DFT results

r²SCAN+rVV10 gives cubic perovskite O$_{3}$PaRb a bulk modulus of 147 GPa.

r²SCAN+rVV10 predicts that CsGaTe$_{2}$ in I$\bar{4}$2d has a bulk modulus of 22 GPa.

r²SCAN+rVV10 gives AlCoLi$_{2}$O$_{4}$ in C2/m a bulk modulus of 162 GPa.

r²SCAN+rVV10 gives NiGe8As7Te20 in Cm a bulk modulus of 35 GPa.

r2SCAN predicts that MoNb$_{17}$O$_{36}$Ti$_{6}$ in P1 has a bulk modulus of 165 GPa.

r²SCAN+rVV10 gives CsDyHgTe$_{3}$ in Cmcm a bulk modulus of 23 GPa.

r2SCAN gives Li4Cu3Ni3Te2O16 in C2 a bulk modulus of 121 GPa.

r2SCAN gives La$_{5}$Pt$_{4}$ in C2/m a bulk modulus of 47 GPa.

r2SCAN predicts that Hf$_{2}$S (dihafnium sulfide) in C2/m has a bulk modulus of 101 GPa.

r2SCAN predicts that NaSrHfNbO6 in F-43m has a bulk modulus of 185 GPa.

r2SCAN gives Fe$_{8}$Ga in R$\bar{3}$ a bulk modulus of 165 GPa.

r2SCAN predicts that Al$_{7}$C$_{3}$N$_{3}$ in P6$_{3}$mc has a bulk modulus of 181 GPa.

PBEsol gives Ca$_{5}$Si$_{3}$ in I4/mcm a bulk modulus of 43 GPa.

r²SCAN+rVV10 predicts that Al$_{3}$AuSc$_{2}$ in Pmm2 has a bulk modulus of 100 GPa.

r2SCAN gives Li$_{2}$MnS$_{4}$Si in I$\bar{4}$ a bulk modulus of 45 GPa.

r2SCAN predicts that Cu$_{3}$Ni$_{4}$Si in I4/mmm has a bulk modulus of 204 GPa.

r2SCAN predicts that RbBaAg2Te4 in I4mm has a bulk modulus of 30 GPa.

r²SCAN+U predicts that MoO$_{6}$Sc$_{2}$ in P321 has a bulk modulus of 168 GPa.

r2SCAN predicts that hexagonal Gd2O2S in P-3m1 has a bulk modulus of 121 GPa.

r2SCAN predicts that PdSe$_{2}$Sn in Pbcm has a bulk modulus of 55 GPa.

r²SCAN+D4 gives AsSbSe$_{3}$ in Pnma a bulk modulus of 30 GPa.

r2SCAN gives InNSc$_{2}$ in Cmcm a bulk modulus of 107 GPa.

r²SCAN+rVV10 predicts that BaPt in R$\bar{3}$m has a bulk modulus of 25 GPa.

r²SCAN+U predicts that BiMn16Si15O48 in P1 has a bulk modulus of 90 GPa.

r2SCAN predicts that AsPSiZn in Cc has a bulk modulus of 85 GPa.

r2SCAN gives Pt$_{3}$Tm in Pm$\bar{3}$m a bulk modulus of 200 GPa.

r²SCAN+rVV10 predicts that Rb₂RuONBr₅ in Pnma has a bulk modulus of 17 GPa.

PBEsol predicts that GaNi$_{6}$Ta in P4/mmm has a bulk modulus of 225 GPa.

r²SCAN+rVV10 gives HK$_{3}$S$_{2}$ in P2$_{1}$/c a bulk modulus of 15 GPa.

r2SCAN predicts that Cr$_{3}$Rh$_{7}$ in C2/m has a bulk modulus of 219 GPa.

r²SCAN+rVV10 gives GaMg$_{2}$N$_{4}$P in Pmn2$_{1}$ a bulk modulus of 173 GPa.

r²SCAN+rVV10 predicts that Ba2MoO5 in Pnma has a bulk modulus of 94 GPa.